Simulation summary

According to r²SCAN+rVV10, Na$_2$Pu$_2$TiSe$_6$ (C2/m) has a plasma frequency of 0.29 eV, an rms band velocity at the Fermi level of 1.74 ×10⁵ m/s, an ω$_p$,min of 0.10 eV, a highest plasma frequency ω$_p$ in any direction of 0.39 eV, a resistivity–mean free path product along the best axis of 738 ×10⁻¹⁶ Ω m² and a spin polarization of the current of 100 %.

At the r2SCAN level, ordered In$_{0.5}$Ga$_{0.5}$I (R$\bar{3}$m) shows a r2SCAN E$_g$ w/o SOC of 1.31 eV.

At the r2SCAN level, PdIn$_3$ (Pnma) shows a formation energy from the elements of -0.33 eV/atom.

According to r2SCAN, LiAgS (Fddd) has an Ag 4d PDOS per atom integrated over occupied states of 9.8, an Ag 4d-band center vs. VBM (occupied states) of -3.56 eV, a S 3p PDOS per atom integrated over occupied states of 5.2 and a S 3p-band center vs. VBM (occupied states) of -2.52 eV.

In experiments on CdS (F-43m), the band gap is 2.42 eV (sphalerite, 298 K). According to HSE06, hawleyite (cadmium sulfide) has a computed band-gap energy of 2.11 eV.

According to r2SCAN, Mg$_3$Ni$_6$Si$_5$ (Pmmn) has a real part ε$_1$ of the complex permittivity for 633 nm light of -2.4 and an imaginary permittivity ε″ at 633 nm of 15.

According to r²SCAN+rVV10, InSn$_4$Se$_5$ (Immm) has an average Bader volume of In of 21.8 Å³, an average Bader volume of Sn of 23.3 Å³ and an average Bader volume of Se of 29.8 Å³.

At the r2SCAN level, Mg14CoGa (Amm2) shows an EFG V$_{zz}$ (Co) of -1.91 ×10²¹ V/m², a η of the EFG at Co of 0.40, an unsigned quadrupole coupling constant (QCC) of Co of 19.3 MHz, a highest Co NQR frequency of 4.08 MHz, an EFG V$_{zz}$ (Ga) of -0.96 ×10²¹ V/m² and a η of the EFG at Ga of 0.97.

According to r2SCAN, TiTa$_{14}$Cr (Cmmm) has a formation energy from the elements of 0.05 eV/atom.

At the r²SCAN+rVV10 shifted to the HSE06 gap level, Cs$_2$TaI$_4$Br$_2$ (C2/m) shows a static refractive index n(0) of 2.06, a high-frequency relative permittivity of 4.25, a refractive index at a wavelength of 589 nm of 2.19, a double refraction at long wavelengths of 0.012, a double refraction for 589 nm light of 0.026 and a direct absorption onset at α = 1 μm⁻¹ of 2.48 eV.

At the r²SCAN+rVV10 level, C10H8ClN3O4 (P-1) shows a computed band-gap energy of 1.99 eV.

At the r²SCAN+rVV10 level, Cs3La2NpTe6 (C2/m) shows a volume per atom of 42.3 Å^3/atom.

At the r2SCAN level, Sc$_8$ZnC$_4$ (C2/m) shows a formation energy from the elements of -0.51 eV/atom.

According to r2SCAN, V$_2$Rh$_3$Pt$_3$ (Pmmm) has a volume magnetization μ$_{0M}$ of 0.11 T and a spin polarization P at the Fermi energy of 32 %.

At the r2SCAN level, PtGaAl$_4$ (I4$_1$/amd) shows a volume per atom of 17.6 Å^3/atom.

According to r²SCAN+rVV10, Ca2CeThAs4 (P2/m) has a Pugh ratio (K/G) of 1.62, a longitudinal sound velocity of 4.56 km s⁻¹, a transverse elastic wave velocity v$_t$ of 2.66 km s⁻¹, an average elastic wave velocity v$_m$ of 2.95 km s⁻¹, a θ$_{Debye}$ of 293 K and a minimum phonon thermal conductivity of 0.61 W m-1 K-1.